DD-PBE0 on HSE06 geometries run on hexagonal La2O3 [P-3m1], N on O's site next to interstitial H, charge +1, spin 1/2, on the O site with 6 La at a mean 2.73 Å, about C1 symmetry, nucleus: La with 6 O at 2.30 to 2.78 Å and 1 N at 2.78 Å, 2.78 Å from the atom with the most spin (remark: this charge is never the stable one; the isotropic part lacks core polarization) finished: isotropic part of the ¹³⁹La hyperfine tensor = 13.0 MHz, axial component T of the ¹³⁹La A-tensor (A∥ = a_iso + 2T) = 19.9 MHz